crystal, space group, measured, method, shear modulus μ [GPa], Young's modulus E [GPa]
Ni4Pd, Immm, -, DFT (r2SCAN), 89, 234
Ga3AsS3, Pmn21, -, r2SCAN+rVV10, 33, 81
Cs2CuGaP2, P42/m, -, DFT (r2SCAN), 10, 28
Cu4TiS4, P-43m, -, r2SCAN+rVV10, 41, 106
Pd12P11S13, P1, -, DFT (r2SCAN), 26, 68
Sc6Ti20WC26, R-3m, -, DFT (r2SCAN), 165, 401
YPtAs, P63/mmc, -, DFT (r2SCAN), 49, 129
La4ZrN5, I4, -, DFT (r2SCAN), 70, 177
silicon carbide, P-6m2, "SiC (phase not stated): shear modulus = 190 GPa (ceramic); SiC (α, P63mc): Young's modulus = 466 GPa (ceramic, sintered, Hexoloy)", DFT (r2SCAN), 191, 444
Sc4Co3Cd3, P4/mmm, -, DFT (r2SCAN), 52, 128
Al2BiSb, I-42d, -, r2SCAN+rVV10, 29, 74
TbPdTl, P-62m, -, DFT (r2SCAN), 30, 82